{"compound": "SrS₃", "space_group": "P4̄2₁m, no. 113", "method": "DFT (r2SCAN)", "electron band mass [m0]": 0.89}
{"compound": "Ba2HfSe4", "space_group": "I4/mmm", "method": "r2SCAN+rVV10 shifted to the HSE06 gap", "refractive index at 589 nm (E ⊥ c)": 3.09, "refractive index along the c axis at 589 nm": 3.00}
{"compound": "Mg5ZnIn", "space_group": "P4/mmm", "method": "DFT (r2SCAN)", "occupation n_3d per Zn atom": 10, "occupied Zn 3d band center relative to the Fermi level [eV]": -7.63, "occupation n_5s per In atom": 1.7, "occupied In 5s band center relative to the Fermi level [eV]": -5.55, "occupation n_5p per In atom": 3.6, "occupied In 5p band center relative to the Fermi level [eV]": -2.54}
{"compound": "Ti₃Fe₅As₄", "space_group": "Pm, no. 6", "method": "DFT (r2SCAN)", "occupation n_4p per As atom": 4.0, "occupied As 4p band center relative to the Fermi level [eV]": -5.06}
{"compound": "CrRhPt₄", "space_group": "Fddd, no. 70", "method": "DFT (r2SCAN)", "size of the spin moment per chromium atom with spin-orbit interaction included [Bohr magnetons]": 3.03}
{"compound": "SrSbS₂F", "space_group": "P1̄, no. 2", "method": "r2SCAN+rVV10 shifted to the HSE06 gap", "refractive index (589 nm, nearly ⊥ ab plane)": 2.47, "real part of the refractive index for E ∥ b at 589 nm": 2.92, "principal refractive index at 589 nm (7° from a)": 3.19}
{"compound": "C₁₆H₁₆N₂O₂", "space_group": "P1̄, no. 2", "method": "r2SCAN+rVV10", "occupation n_2p per C atom": 2.8, "normalized first moment of the occupied C 2p projected density of states about the VBM [eV]": -4.80, "occupation n_1s per H atom": 0.7, "normalized first moment of the occupied H 1s projected density of states about the VBM [eV]": -5.67, "occupation n_2p per O atom": 4.7, "normalized first moment of the occupied O 2p projected density of states about the VBM [eV]": -3.60}
{"compound": "Sb₂XeF₁₂", "space_group": "P2₁, no. 4", "system": "Sb-121 Moessbauer spectrometry", "method": "r2SCAN+rVV10", "site-averaged isomer shift δIS (rel. to InSb) [mm/s]": 9.58}
{"compound": "YbMgGe", "space_group": "Pnma, no. 62", "method": "DFT (r2SCAN)", "remark": "metallic, and in good metals electrons carry most of the heat", "B/G": 1.34, "speed of longitudinal sound waves [km s⁻¹]": 4.09, "speed of sound (transverse waves) [km s⁻¹]": 2.50, "Debye velocity [km s⁻¹]": 2.76, "Debye temperature [K]": 292, "minimal lattice thermal conductivity (k_min) [W m⁻¹ K⁻¹]": 0.64}
{"compound": "SrNbSbO6", "space_group": "P-31c", "method": "r2SCAN shifted to the HSE06 gap", "energy at which direct absorption first reaches 1 per micrometre [eV]": 4.85, "calculated blueshift of the absorption onset from the bandgap [eV]": 0.42, "energy at which direct absorption first reaches 10 per micrometre [eV]": 5.21, "direct contribution to the absorption coefficient at 589 nm [per μm]": 0.00, "ideal solar cell efficiency for a 0.5 μm thick absorber with direct absorption only [%]": 0.0}
{"compound": "VSe2", "space_group": "R3m", "method": "r2SCAN + spin-orbit coupling", "V orbital magnetic moment (spin quantization axis along c) [Bohr magnetons]": -0.009, "orbital moment μL of V for spins parallel to the a axis [Bohr magnetons]": 0.004}
{"compound": "Rb₂Ni(H₂P₂O₇)₂·2H₂O", "space_group": "P1̄, no. 2", "method": "r2SCAN+U", "bulk elastic modulus [GPa]": 24}